Calculated properties

RPBE run on orthorhombic gallium aluminum antimonide GaAl4Sb5 (Imm2), neutral antisite antimony on the aluminum sublattice (site 1 of 2), relative to the pure elements, supercell of 30 atoms (remark: doubtful: it includes the strain energy of another functional's geometry) finished: formation energy = 2.1 eV
MACE-MPA-0 (machine-learned potential) run on β-MoSi2 (P6222), neutral Mo-on-Si antisite, 27-atom cell, Mo-rich finished: formation energy = 1.3 eV
PW91 run on Ge3Si3N8 (R3), neutral Ge interstitial, 28-atom cell, from the pure elements (remark: doubtful: it includes the strain energy of another functional's geometry) finished: formation energy = 8.9 eV
GGA-PBEsol run on cubic aluminum gallium nitride Al3GaN4 (Pm-3m), neutral antisite gallium on the aluminum sublattice, relative to the pure elements, supercell of 32 atoms finished: formation energy = 2.5 eV